Computed values

formula, system, method, remark, maximum harmonic frequency ω_max [1/cm]
aqueous [Ti(C6H6O7)(OH)(H2O)2]⁺, "distorted octahedral, singlet, ligand bound by 1 alcohol O and 2 carboxyl O, protonated at carboxyl O ×2; ligand, in any protonation state: citrate", B3LYP-D4/C-PCM with no outer waters, -, 3812
aqueous [Ni(HO2)(H2O2)(O2)(H2O)3], "octahedral, quartet, ligand bound by 2 O and 1 OH, protonated at O ×2 and coordinated O; ligand, in any protonation state: peroxide", B3LYP-D4/C-PCM with no outer waters, "a ligand is largely a radical, so the oxidation state is only formal", 3828
[Ti(C6H4O2)(OH)(H2O)4]+ in water, "pentagonal bipyramidal, singlet, ligand bound by 2 phenolic O; ligand, in any protonation state: catecholate", B3LYP-D4/C-PCM with no outer waters, -, 3828
[Ce(HPO4)(H2PO4)(H2O)4] species in an aqueous medium, "distorted pentagonal bipyramidal, doublet, ligand bound by 3 phosphoryl O, protonated at phosphoryl O ×3; ligand, in any protonation state: phosphate", B3LYP-D4/C-PCM with no outer waters, -, 3836
[Au(SO4)(OH)(H2O)2] species in an aqueous medium, "square planar, singlet, ligand bound by 1 sulfuryl O; ligand, in any protonation state: sulfate", B3LYP-D4/C-PCM with no outer waters, -, 3732
[Zr(C5HF6O2)(OH)3(H2O)] species in an aqueous medium, "distorted octahedral, singlet, ligand bound by 2 carbonyl O; ligand, in any protonation state: hexafluoroacetylacetonate", B3LYP-D4/C-PCM with no outer waters, -, 3848
[Te(C2H3O2)(OH)3(H2O)] species in an aqueous medium, "distorted square pyramidal, singlet, ligand bound by 1 carboxyl O; ligand, in any protonation state: acetate", B3LYP-D4/C-PCM with no outer waters, -, 3830
[TeO2(H3SiO4)(OH)3]²⁻(aq), "octahedral, singlet, ligand bound by 1 O, protonated at O ×3; ligand, in any protonation state: silicate", B3LYP-D4/C-PCM with no outer waters, -, 3812
[TiF(OH)4]²⁻(aq), "trigonal bipyramidal, doublet", B3LYP-D4/C-PCM with no outer waters, -, 3815